Calculated properties

crystal & space group & functional & energy of mixing from CsI2F and CsBr2F in the P4/mmm structure [meV/atom] \\
\hline
BrCsFI & I4/mmm & r2SCAN+rVV10 & -14.35 \\